{"compound": "RuGdO₄", "space_group": "C2/c", "method": "DFT (r2SCAN)", "largest atomic moment [μB]": 6.85, "magnetisation [T]": 0.00, "lead of parallel spins over the best other order [meV per magnetic atom]": -25}
{"compound": "Mg2FeIr2", "space_group": "C2/m", "method": "DFT (r2SCAN)", "largest atomic moment [μB]": 3.09, "magnetisation [T]": 0.00, "size of the spin polarisation at Fermi level [%]": 0.00, "lead of parallel spins over the best other order [meV per magnetic atom]": -68}
{"compound": "CdCoGe", "space_group": "P4/nmm", "method": "DFT (r2SCAN)", "largest atomic moment [μB]": 0.75, "magnetisation [T]": 0.16, "size of the spin polarisation at Fermi level [%]": 39, "lead of parallel spins over the best other order [meV per magnetic atom]": 6}
{"compound": "La12ZrPd12Sn11", "space_group": "Amm2", "method": "DFT (r2SCAN)", "largest atomic moment [μB]": 0.15, "magnetisation [T]": 0.01, "size of the spin polarisation at Fermi level [%]": 7, "lead of parallel spins over the best other order [meV per magnetic atom]": 13}